Simulation summary

Compound & Symmetry & Functional & Result \\
\hline
Y$_4$Zn$_3$Sn & R-3m, #166 & r2SCAN & bare conduction-electron plasma energy E$_p$ 2.95 eV; lowest principal unscreened plasma frequency 2.47 eV; lowest plasmon energy ħω_pl 12.97 eV; solar absorptivity of the opaque material 46 %; visible transmittance T$_{vis}$ at a film thickness of 10 nm 23 %; width of the energy range where the principal components of Re ε differ in sign 0.00 eV \\
ScPd$_2$Sb & I4/mmm, #139 & r2SCAN & bare conduction-electron plasma energy E$_p$ 1.93 eV; lowest principal unscreened plasma frequency 1.85 eV; lowest plasmon energy ħω_pl 12.32 eV; solar absorptivity of the opaque material 47 %; visible transmittance T$_{vis}$ at a film thickness of 10 nm 24 %; width of the energy range where the principal components of Re ε differ in sign 0.00 eV \\
BaNi$_2$Sb$_2$ & P2$_1$/m, #11 & r2SCAN & bare conduction-electron plasma energy E$_p$ 3.84 eV; lowest principal unscreened plasma frequency 1.96 eV; lowest plasmon energy ħω_pl 12.56 eV; plasmonic figure of merit −ε′/ε″ at 633 nm 0.16; solar absorptivity of the opaque material 48 %; visible transmittance T$_{vis}$ at a film thickness of 10 nm 50 % \\
Ca2Au3Ga6 & P-62m & r2SCAN & bare conduction-electron plasma energy E$_p$ 4.08 eV; lowest principal unscreened plasma frequency 3.46 eV; lowest plasmon energy ħω_pl 12.06 eV; plasmonic figure of merit −ε′/ε″ at 633 nm 0.25; solar absorptivity of the opaque material 35 %; visible transmittance T$_{vis}$ at a film thickness of 10 nm 24 % \\
BaMo$_6$Te$_8$ & R-3, #148 & r2SCAN+rVV10 & bare conduction-electron plasma energy E$_p$ 1.12 eV; lowest principal unscreened plasma frequency 0.88 eV; lowest plasmon energy ħω_pl 17.08 eV; solar absorptivity of the opaque material 61 %; visible transmittance T$_{vis}$ at a film thickness of 10 nm 32 %; width of the energy range where the principal components of Re ε differ in sign 0.00 eV \\
CaPdGa$_2$Ge & Imm2, #44 & r2SCAN & bare conduction-electron plasma energy E$_p$ 4.91 eV; lowest principal unscreened plasma frequency 4.74 eV; lowest plasmon energy ħω_pl 14.28 eV; solar absorptivity of the opaque material 45 %; visible transmittance T$_{vis}$ at a film thickness of 10 nm 23 %; width of the energy range where the principal components of Re ε differ in sign 0.00 eV \\
Zr$_4$RhGa & I422, #97 & r2SCAN & bare conduction-electron plasma energy E$_p$ 3.09 eV; lowest principal unscreened plasma frequency 2.27 eV; lowest plasmon energy ħω_pl 16.59 eV; plasmonic figure of merit −ε′/ε″ at 633 nm 0.37; solar absorptivity of the opaque material 36 %; visible transmittance T$_{vis}$ at a film thickness of 10 nm 26 % \\
La$_2$CuZn$_4$Ge$_3$ & P-4m2, #115 & r2SCAN & bare conduction-electron plasma energy E$_p$ 3.00 eV; lowest principal unscreened plasma frequency 1.55 eV; lowest plasmon energy ħω_pl 13.61 eV; solar absorptivity of the opaque material 45 %; visible transmittance T$_{vis}$ at a film thickness of 10 nm 19 %; width of the energy range where the principal components of Re ε differ in sign 0.00 eV \\
Zr$_2$AuGa$_2$ & P4/mbm, #127 & r2SCAN & bare conduction-electron plasma energy E$_p$ 2.54 eV; lowest principal unscreened plasma frequency 1.82 eV; lowest plasmon energy ħω_pl 14.79 eV; solar absorptivity of the opaque material 48 %; visible transmittance T$_{vis}$ at a film thickness of 10 nm 22 %; width of the energy range where the principal components of Re ε differ in sign 0.05 eV \\
Ti$_3$AlN & Cmcm, #63 & r2SCAN & bare conduction-electron plasma energy E$_p$ 3.53 eV; lowest principal unscreened plasma frequency 1.87 eV; lowest plasmon energy ħω_pl 15.92 eV; solar absorptivity of the opaque material 47 %; visible transmittance T$_{vis}$ at a film thickness of 10 nm 25 %; width of the energy range where the principal components of Re ε differ in sign 0.00 eV \\
DyRu2Si2 & I4/mmm & r2SCAN & bare conduction-electron plasma energy E$_p$ 4.75 eV; lowest principal unscreened plasma frequency 4.25 eV; lowest plasmon energy ħω_pl 18.33 eV; solar absorptivity of the opaque material 48 %; visible transmittance T$_{vis}$ at a film thickness of 10 nm 30 %; width of the energy range where the principal components of Re ε differ in sign 0.00 eV \\
Pt$_5$Cu$_2$Ga & Pbam, #55 & r2SCAN & bare conduction-electron plasma energy E$_p$ 4.14 eV; lowest principal unscreened plasma frequency 3.42 eV; lowest plasmon energy ħω_pl 21.50 eV; plasmonic figure of merit −ε′/ε″ at 633 nm 0.62; solar absorptivity of the opaque material 30 %; visible transmittance T$_{vis}$ at a film thickness of 10 nm 22 % \\
MgRhIrSi & F-43m, #216 & r2SCAN & bare conduction-electron plasma energy E$_p$ 4.41 eV; lowest plasmon energy ħω_pl 19.76 eV; solar absorptivity of the opaque material 48 %; visible transmittance T$_{vis}$ at a film thickness of 10 nm 29 %; absorptive part ε$_2$ of the interband dielectric function averaged from 800 to 2500 nm 25 \\
Mn$_4$CoRu & Cmmm, #65 & r2SCAN & bare conduction-electron plasma energy E$_p$ 3.95 eV; lowest principal unscreened plasma frequency 2.87 eV; lowest plasmon energy ħω_pl 12.97 eV; solar absorptivity of the opaque material 41 %; visible transmittance T$_{vis}$ at a film thickness of 10 nm 15 %; width of the energy range where the principal components of Re ε differ in sign 0.00 eV \\
TaNb$_2$W & F-43m, #216 & r2SCAN & bare conduction-electron plasma energy E$_p$ 8.43 eV; lowest plasmon energy ħω_pl 14.23 eV; plasmonic figure of merit −ε′/ε″ at 633 nm 0.12; solar absorptivity of the opaque material 33 %; visible transmittance T$_{vis}$ at a film thickness of 10 nm 23 %; absorptive part ε$_2$ of the interband dielectric function averaged from 800 to 2500 nm 13 \\
Ca$_3$Ag$_3$Ga$_8$ & Immm, #71 & r2SCAN & bare conduction-electron plasma energy E$_p$ 4.21 eV; lowest principal unscreened plasma frequency 3.79 eV; lowest plasmon energy ħω_pl 12.86 eV; plasmonic figure of merit −ε′/ε″ at 633 nm 0.10; solar absorptivity of the opaque material 39 %; visible transmittance T$_{vis}$ at a film thickness of 10 nm 16 % \\